First-principles data

formula; space group; case; theory; remark; result
Mg2Ga2S5; -; freestanding sheet, parallel bilayer, S-on-Ga stacking; r2SCAN+D3(BJ); -; calculated band gap 1.92 eV
MgPb2SnSe2S2; #11; m/n superlattice, m = 2, n = 2; r2SCAN; -; mean electron mass 0.26 electron masses
USbAsO6; #12; m/n superlattice, m = 2, n = 2; rVV10; -; volume 14.8 Å³ per atom
Y2Ni2Au; #65; -; PET-OMat-S (machine-learned potential); -; "shear modulus (Hill average) 32.15 GPa; Young's modulus (Hill average) 86.17 GPa; highest zone-centre vibration of the computed cell 226.1 cm⁻¹; Poisson's ratio (Hill average) 0.340; longitudinal speed of sound in a polycrystal 3.960 km/s; transverse speed of sound in a polycrystal 1.949 km/s"
Hg3ZnS2Te2; P3m1; -; MACE-MPA-0+D3(BJ) (machine-learned potential); -; volume 28.9 Å³ per atom
Ir2SnGe; P-6m2; 3 + 3 superlattice; r2SCAN; -; density of states within about 0.4 eV of the Fermi level 0.366 states/eV per atom
GeScBiS2Te2; #44; m/n superlattice, m = 1, n = 1; r2SCAN; -; energy of formation -0.65 eV per atom
CsRbCd2Sb2; #99; -; optB88-vdW; -; "elastic constant C33 30.29 GPa; elastic constant C44 6.13 GPa; highest zone-centre vibration of the computed cell 121.5 cm⁻¹; Poisson's ratio (Hill average) 0.300; longitudinal speed of sound in a polycrystal 2.538 km/s; transverse speed of sound in a polycrystal 1.355 km/s"
VWIr4; #13; m/n superlattice, m = 2, n = 2; HSE06; -; calculated band gap 0.00 eV
CsNiS2; R-3m; -; HSE06; -; net moment 0.25 μB per atom
RaN2; #15; -; PET-MAD-S 1.6 (machine-learned potential); -; energy of formation -0.47 eV per atom
Mo2RuPtSi2; #14; m/n superlattice, m = 2, n = 2; HISS; doubtful: the cell isn't fully relaxed; volume 13.9 Å³ per atom
HfTaMn2; #123; -; PBEsol+SOC; -; "density of states within about 0.4 eV of the Fermi level 0.883 states/eV per atom; largest spin moment on one atom 0.311 μB; largest orbital moment on one atom, in size 0.010 μB"
Nb2Fe; #139; -; LDA; -; "magnetocrystalline anisotropy per volume (positive for an easy axis) -0.100 MJ/m³; orbital moment of the most magnetic element 0.017 μB; Poisson's ratio (Hill average) 0.415; longitudinal speed of sound in a polycrystal 5.447 km/s; transverse speed of sound in a polycrystal 2.072 km/s; elastic Debye temperature 284.8 K"
MgZn3Hg2TeSSe4; #8; m/n superlattice, m = 1, n = 1; PBEsol; -; volume 25.4 Å³ per atom
La4MgAgPb2; #123; m/n superlattice, m = 1, n = 1; r2SCAN; -; energy of formation -0.50 eV per atom